Task: estimate the PBE+D3(BJ) result for NbWS₄ (Pmma, orthorhombic).
Answer: theoretical E_gap 0.00 eV